Y2AgO2 in I4/mmm
functional: HSE06 hybrid DFT
calculated band gap: 0.0 eV

Zr₆BSi₂ in P-62m, no. 189
functional: DFT-LDA
remark: doubtful: it includes the strain energy of another functional's geometry
E_form: -0.6 eV per atom